Simulation summary

crystal; symmetry; case; theory; γ_surf [J/m²]
rhombohedral ZrTiC2(11-20) slab; R-3m, no. 166; thickness t = 8.0 Å; PET-OMat-S (machine-learned potential); 3.1
orthorhombic BaCu2Te2(010) slab; Pnma, no. 62; thickness t = 8.8 Å; PET-OMAD-S (machine-learned potential); 0.4
monoclinic TaIrO4(100) slab; C2/m, no. 12; thickness t = 17.8 Å; DFT-HSE06; 1.6
monoclinic Mn2VS4(001) slab; C2/m, no. 12; thickness t = 10.4 Å; PET-OMat-S (machine-learned potential); 1.1